r2SCAN predicts that MnNi6Zn in P4/mmm, tetragonal has a site moments (Mn) of 3.48 μB and a site moments (Zn) of -0.04 μB. r2SCAN predicts that BaCoZn2Ga in P4/mmm, tetragonal has a volume of 21.0 Å³ per atom.